DFT results

- clean (001) face of TiSi<sub>2</sub> in the C54 structure, W atom (in Cl4W; bonded to 4 Cl, and to 2 Si and 2 Ti of the surface) of reacted WCl5 (split into Cl4W (on Si and Ti) and Cl (on Ti)), surface coverage 0.64 nm⁻²: r2SCAN ΔSCF on r2SCAN+rVV10 geometries (remark: not checked against measurements; the thin slab distorts; the surface is metastable, as it has a lower form; other products may be lower; about the mean of a spin-split line; less sure for a transition metal in a compound) XPS chemical shift of W 4f7/2 vs. W bonded to 6 F in WF<sub>6</sub>(g) (adsorbate-free surface work function added) -10.42 eV, W 4f7/2 binding-energy shift excluding final-state relaxation, with the pre-adsorption surface work function added (reference: W bonded to 6 F in gas-phase WF<sub>6</sub>) -6.05 eV, final-state (FS) term of the W 4f7/2 CLS (ref. W bound to 6 F in WF<sub>6</sub> gas, adsorbate-free surface WF added) -4.37 eV
- pristine Mo(110), W atom (in Cl2W; bonded to 2 Cl, and to 4 Mo of the surface) of reacted WCl6 (split into Cl2W (on Mo) and 4 × Cl (on Mo)), surface coverage 0.89 nm⁻²: r2SCAN ΔSCF on r2SCAN+rVV10 geometries (remark: not checked against measurements; other products may be lower; less sure for a transition metal in a compound) XPS chemical shift of W 4f7/2 vs. W bonded to 6 Cl in WCl<sub>6</sub>(g) (adsorbate-free surface work function added) -7.38 eV, W 4f7/2 binding-energy shift excluding final-state relaxation, with the pre-adsorption surface work function added (reference: W bonded to 6 Cl in gas-phase WCl<sub>6</sub>) -4.55 eV, final-state (FS) term of the W 4f7/2 CLS (ref. W bound to 6 Cl in WCl<sub>6</sub> gas, adsorbate-free surface WF added) -2.83 eV